DFT results

* V6InGa (Pm-3): r2SCAN atomic volume 15.0 Å³/atom
* InFe2Th2 (I4/mmm): r2SCAN computed energy gap 0.00 eV
* Sc2Ge2TeF13 (P-1): G0W0 from HSE06 minimum direct G0W0 band gap (HSE06 starting point) 0.91 eV, G0W0 offset of the lowest direct gap above the band gap (HSE06 starting point) 0.02 eV
* Cs7(CN)Br6 (R3): HSE06 (remark: with a line 75% as strong at 2170 cm⁻¹) ω of the strongest Raman line (ω > 50 cm⁻¹, HSE06) 73 cm⁻¹